With DFT-r2SCAN, we obtain for oxygen impurity at the CSL Σ3 (111)[1-10] symmetric tilt boundary in face-centred cubic copper (substitutional at a Cu site 2.6 Å from the GB plane, one solute per 0.66 nm²) (remark: this method missed its lab check) a solute segregation energy, referenced to an interstitial site in bulk Cu (negative values favour segregation) of 0.29 eV.